{"compound": "Al2B6N5P3", "space_group": "P3m1", "system": "+2% uniaxial strain parallel to [1-100]", "method": "r2SCAN0", "onset of strong absorption (10 per μm) [eV]": 5.016, "reflectance at 589 nm [%]": 17.94, "refractive index at 589 nm": 2.470, "extinction coefficient at 589 nm": 0.000, "refractive index at 193 nm": 3.170, "extinction coefficient at 193 nm": 0.583}
{"compound": "Mg2Sc6O", "space_group": "Fm-3m", "system": "biaxially strained by -1.5% in the (110) plane", "method": "revTPSS", "density of states within about 0.2 eV of the Fermi level [states/eV per atom]": 1.037}